Crystal; System; Theory; Remark; Result
otherwise hydrogen-covered silicon (111) face; band of the Si-H stretch of SiH bonded to three Si (2 modes per cell) at the reacting site before the step SiH2Cl2(g) → SiHCl2* + H* (at two neighbouring top atoms (bare Si and bare Si)), slab model with a cell area of 1.2 nm²; DFT-PBEsol; -; intensity-weighted ⟨ν̃_harm⟩ 2090 cm-1
amorphous SiO2 with 4.1 OH/nm²; "band of the Si-O stretch of OH bonded to Si (mixed with the motion of the slab's own bonds; the lower in wavenumber of 2 such; one mode per cell) at the reacting site before the step O-H* + O-Hf(C5H5)(NMe2)2* → (O)2Hf(C5H5)(NMe2)* + HNMe2 (earlier: HfCp(NMe2)3 binds at O-H and loses NMe2 as HNMe2), slab model with a cell area of 1.5 nm²"; rev-vdW-DF2; "such values missed their lab check in r2SCAN+rVV10; one small patch, and a learned potential made the glass"; ω_harm 895 cm-1